Calculated properties

| Compound | Symmetry | Case | Theory | Remark | Lowest principal value of the elastic dipole difference, saddle point minus orientation-averaged ground state (positive = expansive) [eV] | Second-largest eigenvalue of the migration dipole tensor P_sad − ⟨Pgs⟩, ground state averaged over its orientations, positive sign for dilation [eV] | Largest principal value of the saddle-point elastic dipole tensor relative to the orientationally averaged ground-state dipole tensor (positive for lattice expansion) [eV] |
|---|---|---|---|---|---|---|---|
| cubic Sc2O3 | Ia-3 | In migration by the vacancy mechanism, path: the lowest for long-range travel, on Sc's site, paired with a vacancy of Sc, charge -3 | HSE | a rival form or path lies close; not checked against measurements | -8.4 | 2.2 | 5.5 |